Q: What does PBEsol ΔSCF on r²SCAN geometries give for an O atom (bonded to 2 Hf at 1.99 to 2.11 Å and 1 Ti at 2.11 Å; 2.1 Å into the amorphous HfO2 from the electrode's outer plane) in a stack of TiN(001)–amorphous HfO₂–TiN(001) junction (remark: atoms' shifts narrowly missed their lab check; one small model of the interface; the stack has a lower, rebuilt form; the shift's zero is unsure by a few tenths of an eV)?
A: The O 1s BE shift (reference: mean peak position in amorphous HfO₂, 3–5.5 Å from the metal) is -0.64 eV, the initial-state shift of the oxygen 1s binding energy from its average in the amorphous HfO₂ at distances of 3 to 5.5 Å from the metal is -0.48 eV and the final-state part of the O 1s CLS (vs. a-HfO₂ mean, 3–5.5 Å from the metal) is -0.16 eV.

Q: What does r²SCAN give for an unsupported (111) film with a thickness of 1.08 nm, made of rhodium monosilicide (RhSi) (space group P2₁3) (16 atomic planes, top and bottom surfaces differ, upper one terminated by Rh and cut 0.81 Å above the nearest underlying Si plane) (remark: this method missed its lab check on elements' work functions)?
A: The WF (avg. of top and bottom faces) is 4.87 eV.

Q: What does r²SCAN give for Co at the (10-12)[1-210] symmetric tilt grain boundary in hcp Ru (one solute atom per 0.69 nm²) (remark: this method missed its lab check)?
A: The segregation energy at the most stable site, relative to a substitutional site in bulk Ru (negative = favorable segregation) is -0.55 eV.

Task: estimate the LAK on r²SCAN geometries result for a Ga atom (neighbours O at 1.83, 1.85 and 1.90 Å; nearest metal Ga at 3.12 Å; 1.83 Å from the defect) with the most spin in its sphere at an O vacancy (charge +1; the missing O was bonded to 1 Ga and 3 Zn; nearest metals Ga at 1.8 Å, Zn at 2.1 Å, Zn at 2.9 Å, Zn at 3.1 Å and Ga at 3.3 Å) in amorphous InGaZnO₄ generated with a cooling rate of 3 K/ps (remark: not checked against measurements; a learned potential made the glass; it may ionize in a larger cell; the isotropic part lacks core polarization; this form is never the stable one in HSE06).
Answer: ⁶⁹Ga isotropic hyperfine coupling constant 2329 MHz, principal ⁶⁹Ga hyperfine coupling constant of smallest magnitude 2252 MHz, intermediate-magnitude ⁶⁹Ga A-tensor principal component 2254 MHz and largest-magnitude principal value of the ⁶⁹Ga hyperfine tensor 2482 MHz

Q: What does r²SCAN-D4//ωB97X-D3(BJ) give for the gas-phase dissociation AlMe2(OH) → AlMe2 + OH (remark: not checked against measurements)?
A: The dissociation energy at 0 K is 5.42 eV.

Task: estimate the r²SCAN with HSE06 band edges result for Zn on Pb's site in tetragonal PbTiO3 (space group P4mm) (in the growth that favours it most, with chemical potentials relative to the elements of -2.18 eV for Zn and -1.57 eV for Pb) (remark: not checked against measurements).
Answer: formation energy (charge +1, Fermi level at VBM) 1.07 eV, formation energy (charge 0, Fermi level at VBM) 1.21 eV, formation energy (charge -2, Fermi level at VBM) 7.45 eV and defect formation energy at mid-gap 1.21 eV

Task: estimate the rev-vdW-DF2//r²SCAN+rVV10 result for the reaction N-H* + Mo(NtBu)2(NMe2)2 → N-Mo(NtBu)(NHtBu)(NMe2)2* (Mo(NtBu)2(NMe2)2 = bis(tert-butylimido)bis(dimethylamido)molybdenum) on AlN(0001) fully covered by NH₂ and NH₃ in a 3:1 ratio, one per top Al site (A = 1.00 nm² per cell) (remark: not checked against measurements; the polar slab has an unscreened field).
Answer: ΔE_rxn (separated reactants → adsorbed products, surface annealed) 0.80 eV

Task: estimate the PBEsol result for the band of the Si-H stretch of SiH bonded to two Ge and Si (one mode per cell) at the reacting site after the step GeH4(g) → GeH3* + H* (at the two atoms of one dimer (bare Si and bare Si)) on clean Si0.5Ge0.5(001)-2×1 (in-plane cell area of 2.5 nm²) (remark: not checked against measurements; the product may have lower forms; rough, from few k-points).
Answer: infrared band strength per cell, summed over the two in-plane axes 53 km/mol

Q: What does r²SCAN+rVV10 give for the etch step (*O)2SiF2 + H2O(g) → (*O)SiF2(OH) + *OH (H2O breaking the Si-O back bond) on F-terminated α-quartz SiO₂(0001) (9.7 F/nm²) (simulation cell of 1.44 nm²)?
A: The change in the slab's outward dipole per simulation cell on going from the unreacted surface to the saddle point is 0.15 e Å and the change Δp in the outward component of the cell's electric dipole moment from the starting surface to the final state with products adsorbed is 0.24 e Å.

Q: What does optB88-vdW//rev-vdW-DF2 give for SiH₃N(C(CH₃)(NCH₃))(CH₃)* → Me-amd* + SiH₃* on the Ru/Si-terminated (110) surface of CsCl-type RuSi (Me-amd: N,N'-dimethylacetamidinate) (remark: not checked against measurements)?
A: The reaction energy at infinite separation of the adsorbed species is -0.12 eV.

Task: estimate the LAK + Boltzmann transport with a constant mean free path result for Nb₄NiSi (space group P4/mcc) (geometry optimized at the r²SCAN level) (remark: the same calculation in r2SCAN missed its lab check; so anisotropic that a polycrystal's value can lie far from the mean).
Answer: ordinary low-field Hall coefficient R_H for B ∥ a at 295 K (negative for electrons) 2.29 ×10⁻¹⁰ m³/C, R_H (ordinary, B → 0, B ∥ c, T = 295 K, negative if electron-like) 5.10 ×10⁻¹⁰ m³/C and directional mean of the ordinary Hall coefficient for ω_cτ ≪ 1 at 295 K (R_H < 0 for electrons) 3.23 ×10⁻¹⁰ m³/C

Task: estimate the r²SCAN result for an O atom (bonded to 2 Ga and 1 Zn; 3.51 Å from the defect) at interstitial H (charge +1; as a hydroxyl; nearest metals Zn at 2.3 Å, Zn at 2.4 Å, Zn at 2.5 Å, Zn at 2.8 Å and Zn at 3.2 Å) in a-GaZnO (Ga:Zn = 1:1) (remark: such values missed their lab check; a learned potential made the glass).
Answer: oxygen-17 quadrupolar coupling C_Q 5.66 MHz and quadrupole asymmetry parameter η 0.29

Task: estimate the HSE06-D3//r²SCAN+rVV10 result for H₂O over hydroxylated h-La₂O₃(0001) (hexagonal, 10.0 OH per nm²) (adsorbed without dissociation, 0.83/nm²) (remark: not checked against measurements; one of several forms of this termination; the surface is metastable, as it has a lower form).
Answer: electronic adsorption energy ΔE_ads, exothermic negative -0.91 eV

Q: What does r²SCAN on r²SCAN+rVV10 geometries give for a polar o-phase (Pca21) Hf₀.₅Zr₀.₅O₂ (011) film with 8 layers of metal ions and vacuum on both sides (c-axis polarization, alternating hafnium and zirconium planes, uptake of 2 OH⁻ per 37 Å² on the positive face and as many H⁺ on the negative face) (remark: not checked against measurements)?
A: The parent-crystal ΔE vs. bulk monoclinic (P21/c) is 54.6 meV per cation.

Task: estimate the r²SCAN+rVV10 result for the band of the antisymmetric C-H stretch of CH3 bonded to N (the higher in wavenumber of 2 such; 3 modes per cell) at the reacting site after the step N-H* + Hf(NMe2)4 → N-Hf(NMe2)3* + HNMe2 on β-Si₃N₄(0001) with surface densities of 6.0 nm⁻² for NH₂ and 6.0 nm⁻² for NH (in-plane cell area of 1.5 nm²) (remark: not checked against measurements; the product may have lower forms).
Answer: absolute IR intensity A per cell (E-field perpendicular to the surface) 4.0 km/mol

Q: What does LAK on r²SCAN geometries give for an O atom (bonded to 2 In, 1 Ga and 1 Zn; 2.90 Å from the defect) at an O vacancy holding two H (charge +2; as one H on metal and a hydroxyl; the missing O was bonded to 2 In, 1 Ga and 1 Zn; nearest metals Zn at 1.9 Å, In at 2.2 Å, Ga at 2.4 Å, In at 2.6 Å and Zn at 3.2 Å) in amorphous In-Ga-Zn oxide (In:Ga:Zn = 2:1:2) (remark: such values missed their lab check; a learned potential made the glass)?
A: The oxygen-17 quadrupolar coupling C_Q is -1.88 MHz.